Mn3La2O9 (C2/m) was studied in DFT-r2SCAN, where its mass density equals 6.05 g/cm³, its energy relative to competing phases equals 62 meV/atom and its E_coh equals 5.71 eV/atom.
Within DFT-r2SCAN, TiHf15O9N15 (R3) is found to have a mass density of 10.16 g/cm³, an energy relative to competing phases of 41 meV/atom and an E_coh of 7.44 eV/atom.
Within DFT-r2SCAN, Mo5Cu4O17 (P-1) is found to have a mass density of 5.35 g/cm³, an energy relative to competing phases of 1 meV/atom and an E_coh of 5.26 eV/atom.
Ta5Si11 (C222) was studied in DFT-r2SCAN, where its mass density equals 8.74 g/cm³, its energy relative to competing phases equals 74 meV/atom, its E_coh equals 6.05 eV/atom and its electronic DOS g(EF) equals 0.30 per eV per atom.
Sn3In2Cd3O12 (P2_1/m) was studied in DFT-r2SCAN, where its mass density equals 7.58 g/cm³, its energy relative to competing phases equals 36 meV/atom and its E_coh equals 4.25 eV/atom.
Within DFT-r2SCAN, AlRuLu2 (Fm-3m) is found to have a mass density of 10.02 g/cm³, an E_coh of 5.09 eV/atom and an electronic DOS g(EF) of 0.496 per eV per atom.
Within r2SCAN+U, Ti7Fe13O30 (P1) is found to have a mass density of 4.90 g/cm³ and an energy relative to competing phases of 28 meV/atom.
VNbO5 (Pnma) was studied in r2SCAN+rVV10, where its mass density equals 3.24 g/cm³ and its E_coh equals 6.43 eV/atom.